Calculated properties

cubic ScAl [Pm3̄m], K_{Al}; PBEsol on r²SCAN geometries (remark: not checked against measurements); solution energy (against bulk K and bulk Al) 4.36 eV
TiBr₃F + HF → TiBr₂F₂ + HBr (gas-phase protonolysis); r²SCAN-D4//ωB97X-D3(BJ) (remark: the same calculation in ωB97M-V missed its lab check on activation energies); activation enthalpy at 298 K (from separated reactants, singlet path) 13.3 kJ/mol
a-As₂Se₃, one NO molecule, at one cell's lowest site, centred 3.03 Å from the nearest atom of the undisturbed glass, closest contact N to As 2.83 Å; r²SCAN on r²SCAN+rVV10 geometries (remark: not checked against measurements; a learned potential made the glass; the search can miss sites where the gas takes an electron or reacts); solution energy (from the free gas, negative if bound) -0.08 eV
N on Si's site near the interface of pseudomorphic Si0.75Ge0.25 on Si(001), 2.4 Å into the Si from interface 1, at a site bonded to 4 Si; r2SCAN (remark: one site in one model; shallow levels aren't counted); stable charge with the Fermi level at the VBM of Si0.75Ge0.25 0.00 e; stable charge with the Fermi level at the CBM of Si0.75Ge0.25 -1 e
amorphous In-Ga-Zn-O (In:Ga:Zn = 2:1:2), O atom (bonded to 3 In and 1 Zn; 2.71 Å from the defect) at two interstitial H from a split H2 (charge 0; as one H on metal and a hydroxyl; the metals nearest to either H are In at 1.9 Å, Zn at 2.4 Å, Zn at 2.4 Å, Zn at 2.5 Å and Zn at 2.5 Å); r2SCAN (remark: not checked against measurements; a learned potential made the glass; with the core hole its sign may differ); initial-state O 1s binding-energy shift (relative to its element's mean in the defect-free film) -0.34 eV; initial-state O 1s binding-energy shift (relative to the same atom without the defect) -0.26 eV
In-Zn-O in the amorphous phase (In:Zn at. ratio 1:3), O atom (bonded to 2 In and 2 Zn; to 1 In and 3 Zn without the defect; 2.99 Å from the defect) at an O vacancy holding two H (charge +2; as one H on metal and a hydroxyl; the missing O was bonded to 4 Zn; nearest metals Zn at 1.9 Å, Zn at 1.9 Å, Zn at 2.1 Å, Zn at 3.2 Å and Zn at 3.4 Å); HSE06 on r²SCAN geometries (remark: such values missed their lab check; a learned potential made the glass; the sign means little, as η is near 1); quadrupole coupling C_Q of ¹⁷O -1.28 MHz
inward diffusion of F on Ni-terminated δ-Ni₂Si (100), axes b < a < c, 1.9 F atoms/nm², from its most stable site on the surface to that up to 2.15 Å deep; RPBE on rescaled rev-vdW-DF2 geometries (remark: not checked against measurements; the saddle leads to a state with a displaced host atom); overall barrier (without zero-point energy) 3.84 eV
Si–N bond cleavage in Si(NHSiH₃)(OH)₂-NHSiH₃ (a silicon nitride cluster model) by HF₂⁻ with NH₄⁺ in aqueous solution, 3 further explicit waters, etchant at 1 mol/L, its parts already together, associative path; ωB97M-V/C-PCM//B3LYP-D4 (remark: this method missed its lab check; ωB97M-V's Si-N barriers are far below those from measured etch rates); Gibbs energy barrier at 25 °C (largest rise from the reactants or any minimum reached first) 56.3 kJ/mol; log10 of the Eyring rate per bond in s⁻¹ (25 °C, 1 mol/L of preassociated etchant) 2.9
α-cristobalite SiO₂(101) slab bearing 4.9 single silanols (≡Si-OH) per square nanometer of surface, band of the bend of OH bonded to Hf and Si (one mode per cell) at the reacting site after the step Hf-O-H* + GaMe3 → Hf-O-GaMe2* + CH4 (earlier: HfCl4 binds at O-H and loses Cl as HCl, then H2O replaces the grafted group's Cl with OH, releasing HCl (three times)), 1.6 nm² cell; PBEsol (remark: such values missed their lab check in r2SCAN+rVV10; the product may have lower forms); harmonic wavenumber 928 cm-1
In-Zn-O in the amorphous phase (In:Zn at. ratio 5:1), In atom (bonded to 5 O at 2.11 to 2.17 Å), defect-free, quenched sample 7; r2SCAN (remark: such values missed their lab check, which had only other elements; a learned potential made the glass); quadrupole coupling C_Q of ¹¹⁵In 189 MHz; field-gradient asymmetry η 0.74
wurtzite BeO [P6₃mc], V_{O}, net spin 0 μB at charge 0 and 1 μB at charge -1; HISS (remark: one charge is never the lowest (negative U)); mass-weighted displacement ΔQ between the charge states (0/-1) 1.38 amu^½ Å; largest displacement of an atom between the charge states (0/-1) 0.21 Å
gas-phase dissociation Zr(NCO)(NMe2)3⁺ → Zr(NCO)(NMe2)2⁺ + NMe2; ωB97M-V//ωB97X-D3(BJ) (remark: not checked against measurements); dissociation energy at 0 K 2.37 eV
Ta(NMe2)5 adsorbed on bare GaN(10-10), coverage 0.55 per nm², intact; rev-vdW-DF2//r²SCAN+rVV10 (remark: not checked against measurements; at best metastable, as a reacted form is lower in r2SCAN+rVV10); adsorption energy (negative if bound) -1.90 eV
In-Ga-O in the amorphous phase (In:Ga at. ratio 2:1), In atom (bonded to 6 O; 2.69 Å from the defect) at interstitial H (charge +1; as a hydroxyl; nearest metals Ga at 2.6 Å, In at 2.7 Å, In at 2.8 Å, In at 2.8 Å and Ga at 3.1 Å); LAK on r²SCAN geometries (remark: such values missed their lab check, which had only other elements; a learned potential made the glass; the sign means little, as η is near 1); quadrupole coupling C_Q of ¹¹⁵In -158 MHz
gas-phase oxidative addition Ir(Me-amd)(CO) + H2 → IrH2(Me-amd)(CO), Me-amd: N,N'-dimethylacetamidinate; r²SCAN-D4//ωB97X-D3(BJ) (remark: the same calculation in ωB97M-V missed its lab check on activation energies; a lower saddle may exist); transition-state enthalpy at 298 K (relative to the separated reactants, singlet path, step 2 of 2) -119.1 kJ/mol
hafnon (HfSiO₄), Fe_{Hf}, net spin 6 μB at charge 0 and 5 μB at charge -1; r2SCAN (remark: the spin is unsure; such energies were too low in their lab check); vertical emission energy if radiative (electron capture at charge 0) 5.51 eV; vertical photoionization energy (hole release from charge 0) 0.48 eV